Calculated properties

Sr4HfTiGe2O12 (P3221) | DFT-r2SCAN | density: 6.36 g/cc | energy relative to competing phases: 38 meV per atom | atomization energy per atom: 6.00 eV per atom
Cu3Sc4O8 (R-3m) | DFT-r2SCAN | elastic shear modulus: 38 GPa | Young's modulus of elasticity: 102 GPa